Calculated properties

Task: estimate the r2SCAN+rVV10 result for hexagonal wurtzite AlN with 2.08% anion-site P doping (Al48PN47 supercell, zero stress) (remark: the same calculation in HSE06 missed its lab check).
Answer: theoretical band-gap energy (counting any defect levels) 4.09 eV

Q: What does B2GP-PLYP-D3(BJ)//ωB97X-D3(BJ) give for gaseous MoF(OH)⁻ (sextet, anion of: fluoro(hydroxo)molybdenum) (remark: the doublet is spin-contaminated, so the true gap may differ much; a ground state's spin is unsure)?
A: The ΔE_elec (doublet − sextet) is 0.49 eV.

Task: estimate the transition-state theory on RPBE with rev-vdW-DF2's prefactor result for one H adatom on a bare (001)-oriented surface of the tetragonal W2N polymorph with the β-Mo2N crystal structure (remark: the same calculation in r2SCAN+rVV10 missed its lab check on barriers; the surface is metastable, as it has a lower form).
Answer: rate constant k_hop(25 °C) per path, easiest direction 3.1e+06 s⁻¹, rate constant k_hop(100 °C) per path, easiest direction 6.6e+07 s⁻¹, rate constant k_hop(250 °C) per path, easiest direction 2.2e+09 s⁻¹ and rate constant k_hop(400 °C) per path, easiest direction 1.6e+10 s⁻¹

Q: What does rev-vdW-DF2 give for the reaction TaH3(Cp)* → TaH3* + (Cp)* on N-terminated ε-TaN(10-11) (remark: a much lower path may exist; DFT didn't follow the whole path)?
A: The stretched Ta-C bond length in the TS geometry (bond breaking) is 3.28 Å, the TS imaginary mode frequency with a frozen slab (absolute value) is 42 cm⁻¹, the transition-state net Bader charge of the adsorbate is -0.41 e and the ZPE(TS) − ZPE(reactant state) is -0.13 eV.